Calculated properties

Crystal  Case  Method  Remark  Result
freestanding (001)-oriented tetragonal HfO₂ (P42/nmc) thin film with a thickness of 6 cation layers  HCl adsorbed on both surfaces at 1 per 25 Å² each, indexed to lattice parameters 3.6, 3.6 and 5.2 Å  r2SCAN+rVV10  not checked against measurements; the film left that phase as it relaxed, and what it became depends on the search; sensitive to the arrangement of H  effective coordination number (ECoN) of cation layer 1 from the higher-vacuum-level surface 6.0; effective coordination number (ECoN) of cation layer 2 from the higher-vacuum-level surface 6.5; effective coordination number (ECoN) of cation layer 3 from the higher-vacuum-level surface 6.6; effective coordination number (ECoN) of cation layer 4 from the higher-vacuum-level surface 6.6; effective coordination number (ECoN) of cation layer 5 from the higher-vacuum-level surface 6.6; effective coordination number (ECoN) of cation layer 6 from the higher-vacuum-level surface 5.4
free-standing (101) slab of polar orthorhombic (Pca21) ZrO₂ with 12 cation layers  polar c axis, bare surfaces, positive and negative faces defined by the polarization before relaxation  r2SCAN+rVV10  not checked against measurements; the film left that phase as it relaxed, and what it became depends on the search  effective coordination number in cation layer 1, counted from the positively polarized surface 5.2; effective coordination number in cation layer 2, counted from the positively polarized surface 5.9; effective coordination number in cation layer 3, counted from the positively polarized surface 6.5; effective coordination number in cation layer 4, counted from the positively polarized surface 6.4; effective coordination number in cation layer 5, counted from the positively polarized surface 6.6; effective coordination number in cation layer 6, counted from the positively polarized surface 6.6
free-standing (101) slab of polar orthorhombic (Pca21) Hf₀.₅Zr₀.₅O₂ with 6 cation layers  P ∥ c, alt. Hf/Zr planes, 1×2 cell, 1 O²⁻ per 74 Å² relocated from (−) face to (+) face  r2SCAN+rVV10  not checked against measurements  effective coordination number in cation layer 1, counted from the positively polarized surface 4.9; effective coordination number in cation layer 2, counted from the positively polarized surface 6.2; effective coordination number in cation layer 3, counted from the positively polarized surface 6.7; effective coordination number in cation layer 4, counted from the positively polarized surface 6.7; effective coordination number in cation layer 5, counted from the positively polarized surface 6.3; effective coordination number in cation layer 6, counted from the positively polarized surface 4.9